Simulation summary

CsLiPuSe3 (Cmcm)
functional: DFT-HSE06
calculated smallest direct gap: 1.36 eV

AmFrCl₃ (I4/mcm)
functional: DFT-HSE06
calculated smallest direct gap: 1.93 eV

LaNa₃S₃ (R-3)
functional: DFT-HSE06
calculated smallest direct gap: 4.12 eV
calculated energy gap including spin-orbit interaction: 4.11 eV

KV₂O₇Se (Pnma)
functional: DFT-HSE06
calculated smallest direct gap: 3.43 eV

PdGa2Br6Cl2 (C2/m)
functional: DFT-HSE06
calculated smallest direct gap: 2.90 eV
calculated energy gap including spin-orbit interaction: 2.76 eV

Pu₂TlF₇ (Cmmm)
functional: DFT-HSE06
calculated smallest direct gap: 3.25 eV

HfRbF₅ (Cmce)
functional: DFT-HSE06
calculated smallest direct gap: 9.14 eV
calculated energy gap including spin-orbit interaction: 9.09 eV
calculated lowest direct energy gap with spin–orbit effects: 9.11 eV

MgKCsF₄ (I4mm)
functional: DFT-r2SCAN
calculated smallest direct gap: 7.05 eV

InBi₃S₆ (R3m)
functional: GW (G0W0@r2SCAN)
calculated smallest direct gap: 1.53 eV
quasi-particle pole strength at the valence band top: 0.75
quasiparticle weight at the conduction band minimum: 0.79
calculated energy gap including spin-orbit interaction: 0.93 eV
calculated lowest direct energy gap with spin–orbit effects: 0.93 eV

RuAgF₅ (C2/c)
functional: DFT-HSE06
calculated smallest direct gap: 2.30 eV

AlInMgO₄ (P4₁22)
functional: DFT-r2SCAN
calculated smallest direct gap: 3.59 eV

Ca2GeP2 (Cmc21)
functional: DFT-HSE06
calculated smallest direct gap: 1.05 eV
calculated energy gap including spin-orbit interaction: 0.66 eV

ordered In₀.₅Ga₀.₅F₂ (Cmcm)
functional: DFT-HSE06
calculated smallest direct gap: 4.13 eV
calculated energy gap including spin-orbit interaction: 3.65 eV

Pb2YSbO6 (C2/m)
functional: DFT-HSE06
calculated smallest direct gap: 3.50 eV
calculated energy gap including spin-orbit interaction: 3.05 eV
calculated lowest direct energy gap with spin–orbit effects: 3.19 eV

AmCuS₂ (P2₁/c)
functional: DFT-HSE06
calculated smallest direct gap: 0.70 eV

YbRb₂Br₄ (I4/mmm)
functional: DFT-HSE06
calculated smallest direct gap: 2.66 eV
calculated energy gap including spin-orbit interaction: 2.04 eV
calculated lowest direct energy gap with spin–orbit effects: 2.04 eV

Sr2SbCl (I41/amd)
functional: r2SCAN+rVV10
calculated smallest direct gap: 1.05 eV
calculated energy gap including spin-orbit interaction: 1.02 eV

alpha-Cd3P2 (P42/nmc)
functional: DFT-r2SCAN
calculated smallest direct gap: 0.38 eV
measured: band gap = 0.5 eV (bulk)

C₁₆H₁₆ClNO₄ (Cc)
functional: DFT-HSE06
calculated smallest direct gap: 3.97 eV
calculated energy gap including spin-orbit interaction: 3.97 eV

Ir₂Ba₃H₁₂ (P-3m1)
functional: DFT-HSE06
calculated smallest direct gap: 4.49 eV
calculated energy gap including spin-orbit interaction: 4.09 eV
calculated lowest direct energy gap with spin–orbit effects: 4.15 eV

Sr3TiMo2O9 (C2)
functional: DFT-HSE06
calculated smallest direct gap: 1.33 eV

VRb₂I₅ (Cm)
functional: DFT-HSE06
calculated smallest direct gap: 1.90 eV
calculated energy gap including spin-orbit interaction: 1.84 eV

C₃₀H₂₆Cu₃N₄O₁₀ (P-1)
functional: DFT-HSE06
calculated smallest direct gap: 2.14 eV

PbNaCl₃ (Cmcm)
functional: DFT-HSE06
calculated smallest direct gap: 4.53 eV
calculated energy gap including spin-orbit interaction: 3.56 eV
calculated lowest direct energy gap with spin–orbit effects: 3.85 eV

MoCa₂K₃O₆ (C2/m)
functional: DFT-HSE06
calculated smallest direct gap: 2.02 eV

GaPbCsTe₃ (Cmcm)
functional: r2SCAN+rVV10
calculated smallest direct gap: 0.67 eV
calculated energy gap including spin-orbit interaction: 0.24 eV

C₁₈H₂₀CoN₄O₆ (P-1)
functional: r2SCAN+rVV10
calculated smallest direct gap: 1.74 eV

BiPrTl₂S₄ (P2/m)
functional: DFT-HSE06
remark: 4f levels left out
calculated smallest direct gap: 1.73 eV

Sr₂CuO₅C (I4/m)
functional: DFT-HSE06
calculated smallest direct gap: 3.40 eV

PdNa₃O₄ (P2/c)
functional: DFT-HSE06
calculated smallest direct gap: 0.66 eV

In₂AgLiTe₄ (I-42m)
functional: DFT-HSE06
calculated smallest direct gap: 1.27 eV
calculated energy gap including spin-orbit interaction: 1.01 eV
calculated lowest direct energy gap with spin–orbit effects: 1.01 eV

MgNaAsO₄ (I-4)
functional: DFT-HSE06
calculated smallest direct gap: 6.05 eV
calculated energy gap including spin-orbit interaction: 5.84 eV